Calculated properties

formula	theory	remark	migration energy of the S–vacancy pair on Rh sites [eV]	migration barrier of the S interstitial or interstitialcy [eV]
transgranular (lattice) diffusion of S in fcc Rh	r2SCAN	this method missed its lab check	1.05	1.87